Calculated properties

Calculations on RhNiSi4 [R-3m] with DFT-HSE06 yield a formation energy per atom of -0.50 eV/atom.
With DFT-r2SCAN, we obtain for GaCdCuS<sub>3</sub> [Cm, #8] a crystallographic density D<sub>x</sub> of 4.571 g/cm^3, an average nearest-neighbor distance of 2.315 Å, a lattice constant a of 12.87 Å, a length of lattice vector b of 3.850 Å, a length of lattice vector c of 5.550 Å and a β (conventional cell) of 115.4 degrees.
Calculations on wolframite-type gallium tantalate [P2/c, #13] (biaxially strained by -2.4% in the (001) plane) with B3LYP yield a mean atomic volume of 10.6 Å³ per atom.
With DFT-r2SCAN, we obtain for Ca3PBr3 [Pm-3m] a direction-averaged hole mass m<sub>h</sub> (harmonic mean) of 0.454 m_0.
Calculations on Mn<sub>2</sub>Sn<sub>2</sub>S<sub>3</sub>Te [Pm, #6] with DFT-r2SCAN yield a crystallographic density D<sub>x</sub> of 4.464 g/cm^3, an average nearest-neighbor distance of 2.495 Å, a lattice constant a of 6.508 Å, a length of lattice vector b of 4.187 Å, a length of lattice vector c of 7.812 Å and a β (conventional cell) of 93.54 degrees.
Calculations on SnTaTiHf [P4mm, #99] with DFT-PBEsol yield a Debye temperature from elastic constants of 277.3 K.
With DFT-HSE06, we obtain for NiCoIr<sub>2</sub> [C2/m, #12] (uniaxial [100] strain of +1.5%) a mean atomic volume of 13.3 Å³ per atom.
With DFT-PBEsol, we obtain for SnNa<sub>2</sub>GeBr<sub>6</sub> [R3, #146] a bulk modulus of 15 GPa.